Simulation summary

At the PBE0@PBE level, AlGa₂InP₄ [Cm, no. 8] shows a calculated band gap E_g of 2.5 eV.